We ran PBEsol on the step along [-12-10] (that of faces tilted towards (0001)) on the (10-11) surface of Ru (space group P63/mmc) (unreconstructed, terrace ending in a close pair of planes, one layer high, from the vicinal (30-34) surface with terraces 15.6 Å wide, lowest-energy edge termination in PBEsol, whose least coordinated atom is Ru with 7 neighbours) and found that its relaxation-induced lowering of the step energy E_step per repeat unit along the edge is 78 meV, its additional missing neighbours per period along the step compared with the terraces (within 3.15 Å) is 1.38, its periodicity L along the step direction is 2.69 Å and its height difference between adjacent terraces is 2.04 Å. When the step running along the [001] direction on the (110) facet of MoSi2 (moly disilicide) (C11b structure, unreconstructed, one layer high, from the vicinal (320) surface with terraces 11.3 Å wide) is calculated with PBEsol, the relaxation-induced lowering of the step energy E_step per repeat unit along the edge is 194 meV, the additional missing neighbours per period along the step compared with the terraces (within 3.13 Å) is 6, the periodicity L along the step direction is 7.82 Å and the height difference between adjacent terraces is 2.26 Å. When the square-microfaceted, densely packed step (type A) on the (111) surface, terminated by N atoms, of TiN (titanium(III) nitride) (space group No. 225) (stepped (335) surface, 9.5 Å terraces separated by unreconstructed monolayer-high steps, edge termination favored by PBEsol at the middle of the chemical potential range, least coordinated site N with 3 neighbors, 0.33 N atoms per period short of the bulk-plus-terrace count) is calculated with PBEsol, the relaxation-induced lowering of the step energy E_step per repeat unit along the edge is -1147 meV, the additional missing neighbours per period along the step compared with the terraces (within 2.53 Å) is 0.0, the periodicity L along the step direction is 2.98 Å and the height difference between adjacent terraces is 2.43 Å. We ran PBEsol on the step running along the [001] direction on the (110) facet of Cu (copper) (space group No. 225) (no reconstruction, monolayer-high, from the (650) vicinal surface with 13.9 Å wide terraces) and found that its relaxation-induced lowering of the step energy E_step per repeat unit along the edge is 6 meV, its additional missing neighbours per period along the step compared with the terraces (within 3.03 Å) is 1, its periodicity L along the step direction is 3.57 Å and its height difference between adjacent terraces is 1.26 Å.